Computed values

When electrons in NbO(PO4) (Pna21) is calculated with r2SCAN + spin-orbit coupling, the S (300 K, doping 1e+18 cm⁻³) is -678 uV/K, the S (300 K, doping 1e+19 cm⁻³) is -480 uV/K, the S (300 K, doping 1e+20 cm⁻³) is -283 uV/K and the S (300 K, doping 1e+21 cm⁻³) is -81 uV/K.
When electrons in neodymium aluminum oxide (NdAlO₃) (R3̄c) is calculated with HSE06, the peak thermoelectric power factor per relaxation time at 300 K is 8.4 ×10¹⁰ W/(m K² s), the peak thermoelectric power factor per relaxation time at 600 K is 22 ×10¹⁰ W/(m K² s) and the peak thermoelectric power factor per relaxation time at 900 K is 39 ×10¹⁰ W/(m K² s).
When holes in AlHf₂Pt₂Sb (I4̄2d) is calculated with r2SCAN + spin-orbit coupling (remark: The undoped crystal's own electrons and holes change the coefficient by 10 μV/K or more up to 10¹⁸ per cm³ at 900 K, and the second set's often at heavier doping and lower temperature too. Those values hang on the gap, and on giving electrons and holes the same relaxation time. HSE06 gives these bands a gap of 1.24 eV), the S (900 K, doping 1e+18 cm⁻³) is 437 uV/K, the S (900 K, doping 1e+19 cm⁻³) is 515 uV/K, the S (900 K, doping 1e+20 cm⁻³) is 323 uV/K and the S (900 K, doping 1e+21 cm⁻³) is 138 uV/K.
We ran HSE06 + spin-orbit coupling on holes in zirconium(IV) fluoride (ZrF₄) (P2₁/c) (remark: The holes are so heavy that they may hop rather than move in bands, which the calculation assumes) and found that its S (900 K, doping 1e+18 cm⁻³) is 916 uV/K, its S (900 K, doping 1e+19 cm⁻³) is 718 uV/K, its S (900 K, doping 1e+20 cm⁻³) is 520 uV/K and its S (900 K, doping 1e+21 cm⁻³) is 321 uV/K.
We ran r2SCAN+rVV10 on defect chalcopyrite mercury gallium telluride (at T = 300 K) and found that its cubic-to-harmonic force ratio in percent at classical thermal displacements is 20, its percent of heat-carrying phonon scattering due to four-phonon processes is 14 and its 100 × κC/(κP + κC) is 2.
When selenious anhydride (SeO₂) (P2₁2₁2₁) (at T = 300 K) is calculated with r2SCAN+rVV10, the phonon frequency below which 50% of the heat is carried for a grain size of 100 nm is 54 cm-1 and the phonon frequency below which 90% of the heat is carried for a grain size of 100 nm is 487 cm-1.
We ran r2SCAN+U on FeO₆PtSr₂ (P2₁/c) and found that its DOS-weighted average phonon frequency ωav is 298 cm-1, its Debye temperature θD from the average phonon frequency is 571 K, its maximum phonon gap width Δω_max is 131 cm-1, its zero-point energy (ZPE) is 55.3 meV per atom and its specific heat capacity at constant volume cV (T = 298 K) is 0.392 kJ/(kg K).
When GeAsP (P21) (at 300 K) is calculated with r2SCAN+rVV10, the median mean free path of heat-carrying phonons is 200 nm, the median group velocity vg of the heat carriers is 2.6 km s⁻¹ and the thermal-conductivity-weighted median phonon lifetime is 63 ps.